First-principles data

We ran r²SCAN on phosphorus in place of an hafnium atom in amorphous Hf₄₁Si₁₁N₄₈ (mean over sites) (remark: not checked against measurements; a learned potential made the glass; other atoms move most in some hops; sites were chosen for an easy hop of the host's atom) and found that its barrier to hop into a neighbouring Hf vacancy is 1.52 eV.